Simulation summary

- Au3 Ca2 Ga4 In1 in No. 115, Tl at the In position (TlIn), 1/4 substitution: PBEsol substitution energy 0.6 eV
- Mo8 Ta3 in No. 12, Hf at the Ta position (HfTa) (site 2 of 2), 1/9 substitution: rev-vdW-DF2 (remark: doubtful: it includes the strain energy of another functional's geometry) substitution energy 0.1 eV
- As3 S6 Sc1 in No. 11, Si at the As position (SiAs) (site 3 of 3), 1/12 substitution: r2SCAN+D3(BJ) substitution energy -0.2 eV
- CaSnO3 in R-3, Re substituting for Sn, 1 in 8: PBEsol substitution energy 1.9 eV
- La2PtAl in R3m, Ga substituting for Al, 1 in 8: r2SCAN+SOC (remark: doubtful: it includes the strain energy of another functional's geometry) substitution energy -0.2 eV
- Nb1 Te4 Zr1 in No. 164, vanadium at the Nb position, 1/4 substitution: r2SCAN+rVV10 substitution energy -0.1 eV
- C1 Si2 in No. 119, Bi at the Si position (BiSi) (next to 4 C), 1/20 substitution: r2SCAN substitution energy 4.2 eV
- In3S4 in I41/amd, Zn substituting for In (6-fold site), 1 in 12: r2SCAN substitution energy -0.6 eV
- Ba2Ag4Ga3Al in C222, Cd substituting for Ag (site 1 of 3), 1 in 12: PBEsol substitution energy -0.2 eV
- ordered Ta1.6Nb0.4C in No. 2, Ti at the Ta position (TiTa) (site 1 of 4), 1/16 substitution: HSE06 substitution energy -0.2 eV
- C4 Ti2 V1 W1 in No. 2, Zr at the W position (Zr_W), 1/4 substitution: PET-OMat-S (machine-learned potential) substitution energy -1.1 eV
- Al1 N1 Sc2 in No. 194, Zn at the Al position (ZnAl), 1/8 substitution: r2SCAN+SOC substitution energy 0.6 eV
- Au4 Cu1 Ga3 La2 in No. 115, Cd at the Au position (CdAu) (site 2 of 3), 1/16 substitution: SevenNet-l3i5 (machine-learned potential) substitution energy 0.6 eV
- chalcopyrite CuGaSe2 in No. 122, Be at the Ga position (BeGa), 1/10 substitution: HSE06 (remark: doubtful: it includes the strain energy of another functional's geometry) substitution energy 0.7 eV
- C1 Cr3 Nb3 in No. 227, W at the Nb position (WNb), 1/12 substitution: r2SCAN substitution energy 0.5 eV
- S4 Ta1 Tl3 in No. 217, Pb at the Tl position (PbTl), 1/12 substitution: PET-OMat-S (machine-learned potential) substitution energy 0.6 eV
- Ga1 Ir4 Ti1 Zn2 in No. 123, Zr at the Ti position (ZrTi), 1/4 substitution: vdW-DF2 substitution energy 0.0 eV
- Al1 In1 O3 in No. 146, Sn at the Al position (SnAl) (site 2 of 2), 1/8 substitution: r2SCAN substitution energy 5.5 eV
- LaAg2Al3 in P6/mmm, Hf substituting for La, 1 in 9: PET-OMAD-S (machine-learned potential) substitution energy 1.8 eV
- Cu1 F6 Pb1 in No. 2, Au at the Cu position (AuCu), 1/4 substitution: r2SCAN substitution energy 3.1 eV
- Mg1 Pd1 Ti1 in No. 129, Ta at the Ti position (TaTi), 1/8 substitution: HSE06 substitution energy 0.2 eV
- Sc3InAl2N6 in Pmmm, Sn substituting for Al, 1 in 8: MACE-MPA-0 (machine-learned potential) substitution energy 2.8 eV
- Al4 Ir1 Ni2 Pt1 in No. 8, Cu at the Ni position (CuNi) (next to 8 Al, 4 Ir, 1 Ni and 1 Pt), 1/8 substitution: PBEsol substitution energy 0.7 eV
- Ba6 Pt1 Sb2 in No. 157, As at the Sb position (AsSb), 1/6 substitution: PBEsol substitution energy 0.0 eV
- Al1 Nb1 Ni2 in No. 194, Cd at the Al position (CdAl), 1/8 substitution: LDA substitution energy 1.9 eV
- Ni3Ti-type TiPd3, Sb at the Pd position (SbPd) (site 2 of 2), 1/36 substitution: HSE06 substitution energy 1.3 eV
- Ca1 Ga1 Zn3 in No. 107, Pb at the Ga position (PbGa), 1/5 substitution: HSE06 substitution energy 0.4 eV
- Cu3 Pt5 in No. 1, Zn at the Pt position (ZnPt) (site 4 of 5), 1/15 substitution: HSE06 (remark: doubtful: it includes the strain energy of another functional's geometry) substitution energy -1.0 eV
- Cd1 Cu2 Yb5 in No. 69, Lu at the Yb position (LuYb) (3-fold site), 1/20 substitution: HSE06 (remark: doubtful: it includes the strain energy of another functional's geometry) substitution energy 0.1 eV
- Ni in Fm-3m, Nb substituting for Ni, 1 in 27: optB88-vdW (remark: doubtful: it includes the strain energy of another functional's geometry) substitution energy -0.9 eV
- Ga1 Pt1 Sc1 in No. 157, Hg at the Ga position (HgGa), 1/9 substitution: HSE06 substitution energy 1.1 eV
- As2 Ga4 P1 Sb1 in No. 6, Ge at the As position (GeAs) (site 1 of 2), 1/8 substitution: PBEsol (remark: doubtful) substitution energy 0.8 eV